First-principles data

At the r²SCAN with semicore states level, a Ga atom (bonded to 4 O at 1.81 to 1.86 Å) (the higher in coupling of 2 such) in amorphous Ga-Zn-O with Ga:Zn = 5:1 (defect-free quenched configuration #4) (remark: such values missed their lab check; a learned potential made the glass) shows a ⁷¹Ga quadrupolar coupling constant C_Q of -20.6 MHz. At the transition-state theory on r²SCAN+rVV10 level, a single S adatom on the Mg(0001) surface (remark: this method missed its lab check on barriers) shows a k_hop per path along the easiest direction (T = 25 °C) of 1e+08 s⁻¹, a k_hop per path along the easiest direction (T = 100 °C) of 9e+08 s⁻¹, a k_hop per path along the easiest direction (T = 250 °C) of 1.1e+10 s⁻¹ and a k_hop per path along the easiest direction (T = 400 °C) of 4.3e+10 s⁻¹.